DFT results

* Hf2ZrS2Se4 (Cm), 2D slab, 2 layers: rev-vdW-DF2 electron affinity 5.37 eV
* Sb2S2BrI (Pmn21), sheet, 1 layer: PBEsol+D3 electron affinity 3.96 eV
* orthorhombic CdSnO3, (001) surface plane, 8.2 Å film: GGA-PBE electron affinity 5.89 eV
* Si3C2Ge (Imm2), (100) surface plane, 9.4 Å film: GGA-PBEsol electron affinity 4.80 eV
* CdSbS2Br (C2/m), (010) surface, 7.8 Å film: GGA-PBE electron affinity 4.21 eV
* SrCdGeTe4 (P-42m), (100) surface plane, 4.2 Å film: PBEsol+D3 electron affinity 3.88 eV
* CdTiBr5Cl, sheet: GGA-PBEsol electron affinity 5.55 eV
* ScInN2 (C2/m), (010) surface plane, 6.5 Å film: r²SCAN electron affinity 3.89 eV